[LAK on r2SCAN geometries] amorphous In-Zn oxide (In:Zn = 1:3), In atom (bonded to 6 O; to 5 O without the defect; 2.68 Å from the defect) at interstitial H (charge -1; as a hydroxyl; nearest metals Zn at 2.3 Å, Zn at 2.4 Å, In at 2.7 Å, Zn at 2.7 Å and Zn at 2.8 Å) (remark: such values missed their lab check, which had only other elements; a learned potential made the glass; it may ionize in a larger cell; metals trap two of the electrons, and in HSE06 such forms are almost never as stable as charge +1): quadrupole coupling C_Q of ¹¹⁵In = -102 MHz
[DFT-r2SCAN] amorphous InGaZnO4, In atom (bonded to 5 O; to 6 O without the defect; 2.41 Å from the defect) at an O vacancy holding one H (charge +1; as H on metal; the missing O was bonded to 2 In and 2 Zn; nearest metals Zn at 1.9 Å, In at 2.0 Å, In at 2.4 Å, Zn at 2.5 Å and Zn at 3.8 Å) (remark: such values missed their lab check, which had only other elements; a learned potential made the glass; the sign means little, as η is near 1): quadrupole coupling C_Q of ¹¹⁵In = -243 MHz, field-gradient asymmetry η = 0.96
[DFT-r2SCAN] amorphous In-Zn oxide (In:Zn = 1:1), In atom (bonded to 6 O; to 5 O without the defect; 2.67 Å from the defect) at interstitial H (charge -1; as a hydroxyl; nearest metals In at 2.6 Å, In at 2.6 Å, Zn at 2.7 Å, In at 2.7 Å and In at 2.9 Å) (remark: such values missed their lab check, which had only other elements; a learned potential made the glass; it may ionize in a larger cell; metals trap two of the electrons, and in HSE06 such forms are almost never as stable as charge +1): quadrupole coupling C_Q of ¹¹⁵In = -290 MHz, field-gradient asymmetry η = 0.75
[DFT-r2SCAN] amorphous In-Ga-Zn oxide (In:Ga:Zn = 3:1:2), In atom (bonded to 5 O; 3.37 Å from the defect) at interstitial H (charge -1; as H on metal; nearest metals Zn at 1.7 Å, Ga at 1.8 Å, In at 2.6 Å, Ga at 3.2 Å and Zn at 3.2 Å) (remark: such values missed their lab check, which had only other elements; a learned potential made the glass; usually not the lowest form at this charge): quadrupole coupling C_Q of ¹¹⁵In = 139 MHz, field-gradient asymmetry η = 0.42